Computed values

β-mercury sulfide [F-43m, No. 216]
functional: r2SCAN+rVV10
heat of formation: -0.20 eV per atom
measured: formation enthalpy = -54 kJ/mol (black, cubic, 298 K)

Al39AsP40 [Cm, No. 8]
functional: r2SCAN
cell volume per atom: 20.6 A^3/atom

BeZrHfGe3Se [Cmcm, No. 63]
functional: r2SCAN
cell volume per atom: 17.6 A^3/atom

GaCrB2O6 [R-3, No. 148]
functional: r2SCAN
max. atomic moment: 2.46 Bohr magnetons
magnetic polarization J: 0.41 T
magnetic energy difference ΔE = E_other − EFM (lowest-energy other order): 1 meV per magnetic atom

CaTa2F12 [R-3]
functional: r2SCAN+rVV10
sliding energy barrier: 1.44 meV/Å^2
interlayer sliding barrier (at the harder gap if there are two): 1.44 meV/Å^2

ordered Ge0.75Si1.25B5 [P1, No. 1], (-112) facet
functional: r2SCAN
remark: may be polar
surface formation energy: 2.37 J m⁻²

Nb3InCa2O10 [P2_1, No. 4]
functional: r2SCAN
heat of formation: -2.90 eV per atom

W4In3Se11 [P-3, No. 147]
functional: vdW-DF3-opt2
ρ: 7.57 g/cm3
energy relative to competing phases: 25 meV/atom